RPBE//r2SCAN+rVV10 run on Mo(110) with 0.9 O per nm² on its terrace, etch step *MoO + *O → MoO2(g) (the Mo is an adatom, and takes O from the terrace), 1.12 nm² cell (remark: not checked against measurements; a higher saddle may lie on the way; its electronic state is in doubt; other bonds change too; the open-shell product is less sure) finished: overall activation barrier including product desorption (maximum energy increase from any state to a subsequent one) = 4.82 eV
r2SCAN meta-GGA run on amorphous InGaZnO4 of low density (5.53 g/cm³), Zn atom (bonded to 3 O; to 4 O without the defect; 2.13 Å from the defect) at an O vacancy (charge +2; the missing O was bonded to 2 Ga and 3 Zn; nearest metals Zn at 2.1 Å, Ga at 2.2 Å, Zn at 2.4 Å, Zn at 2.4 Å and Ga at 2.8 Å) (remark: not checked against measurements; a learned potential made the glass; includes a lasting rearrangement of the glass; without the cell's charged background, about 0.2 eV higher per unit of positive charge; with the core hole its sign may differ) finished: initial-state Zn 1s binding energy relative to the average for zinc in the defect-free film = 0.97 eV, Zn 1s BE shift (initial state only, same atom, defective minus pristine) = 0.58 eV
rev-vdW-DF2 run on surface reaction IrO(ads) → Ir(ads) + O(ads) on Ir(211) (remark: this method puts whole depositions too far uphill) finished: energy of reaction with all species adsorbed separately = 0.11 eV
r2SCAN+rVV10 run on wurtzite GaN co-doped with Ca (12.5% of cation sites) and Si (12.5% of cation sites), 0 GPa, one Ga36Ca6Si6N48 quasirandom supercell, lowest of the unconstrained ferroelectric switching paths found, 48 formula units (remark: not checked against measurements) finished: ferroelectric switching barrier = 89.3 meV per formula unit
transition-state theory on HSE06-D3(BJ)//r2SCAN+rVV10 run on amorphous HfO2 film surface with an areal OH density of 6.7/nm², reaction MoCl5 → MoCl4* + Cl* at a full inhibitor layer of (dimethylamino)trimethylsilane (bound by SiMe3(NMe2) + H* → SiC3H9* + C2H7N; 2.5 per nm²), supercell area 1.19 nm², p_gas = 10 Pa (remark: not checked against measurements; one patch of a glass that a learned potential made; the product can fall back, so it assumes a further step that takes 1 s; with estimated vibrations) finished: log10 of the net rate per site in s⁻¹ at 250 °C, ignoring competing reactions = -13.9, log10 of the net rate per site in s⁻¹ at 400 °C, ignoring competing reactions = -13.9, log10 of the net rate per site in s⁻¹ at 550 °C, ignoring competing reactions = -13.9
r2SCAN meta-GGA run on amorphous In-Ga oxide (In:Ga = 1:2), O atom (bonded to 1 In and 2 Ga; 2.90 Å from the defect) at an O vacancy (charge 0; the missing O was bonded to 2 In and 2 Ga; nearest metals Ga at 1.8 Å, In at 1.8 Å, Ga at 2.2 Å, In at 2.8 Å and Ga at 3.5 Å) (remark: such values missed their lab check; a learned potential made the glass; includes a lasting rearrangement of the glass) finished: oxygen-17 quadrupolar coupling C_Q = 5.28 MHz, quadrupolar asymmetry parameter η_Q = 0.30
r2SCAN+rVV10 run on Ru(0001), with a quarter layer of O in hcp hollows (2×2), etch step HF(g) → F (on 1 Ru) + H (on 1 O) (HF splitting its H-F bond, starting over Ru and O), periodic surface cell, 1.01 nm² in area (remark: not checked against measurements) finished: intrinsic barrier from the adsorbed state = 0.22 eV, transition state energy with respect to the separated reactants = -0.33 eV, activation barrier in the reverse direction = 0.12 eV
scalar-relativistic r2SCAN run on pair of neutral P and Au atoms in vacuum, lowest state identified, spin-unrestricted SCF finished: ⟨S²⟩ at 0.6 Å = 0.00, ⟨S²⟩ at 0.7 Å = 0.00, ⟨S²⟩ at 0.8 Å = 0.00, ⟨S²⟩ at 0.9 Å = 2.01, ⟨S²⟩ at 1 Å = 2.01, ⟨S²⟩ at 1.1 Å = 2.01
ωB97M-V//ωB97X-D3(BJ) run on reaction of SiH(CH3)3 with Si2H6 to form CH3SiH(CH3)SiH3 and SiH3CH3 in the gas phase (remark: not checked against measurements) finished: ΔH‡(298 K) relative to separated reactants on the singlet surface = 344.2 kJ/mol
transition-state theory on r2SCAN+rVV10 run on dried a-SiO2 with strained, exposed Si sites and 1.4 free OH/nm², reaction O-H* + HfCl4 → O-HfCl3* + HCl at a full inhibitor layer of aniline (bound by aniline → C6H6N* + H*; 1.4 per nm²), supercell area 1.45 nm², p_gas = 10 Pa (remark: not checked against measurements; one patch of a glass that a learned potential made; the slab has a lower form; with estimated vibrations) finished: log10 of the rate coefficient for desorption of the gaseous product in s⁻¹ at 250 °C = 10.9, log10 of the reactive sticking coefficient at 250 °C = -0.1
transition-state theory on optB88-vdW//r2SCAN+rVV10 run on non-crystalline Si3N4 with 4.3 surface NH2 and 4.3 surface NH per square nanometer, reaction NH2* + Hthd → thd* + NH3 (Hthd = 2,2,6,6-tetramethyl-3,5-heptanedione (enol)), supercell area 2.33 nm², p_gas = 10 Pa (remark: r2SCAN+rVV10 missed its lab check on sticking probabilities; a higher saddle may lie on the way; an upper limit; its edge-sharing tetrahedra may be unusually reactive; one patch of a glass that a learned potential made; the slab has a lower form) finished: log10 of the net rate per site in s⁻¹ at 150 °C, ignoring competing reactions = -3.0, log10 of the net rate per site in s⁻¹ at 250 °C, ignoring competing reactions = -2.8, log10 of the net rate per site in s⁻¹ at 350 °C, ignoring competing reactions = -2.7, log10 of the net rate per site in s⁻¹ at 450 °C, ignoring competing reactions = -2.7
r2SCAN meta-GGA run on GaN (P63mc), I2 stacking fault on (0001), repeated every 52 Å (remark: not checked against measurements) finished: calculated BGN = 0.069 eV, valence band edge shift with respect to the perfect crystal = 0.037 eV, ΔE_c relative to the perfect crystal (positive = higher in energy) = -0.032 eV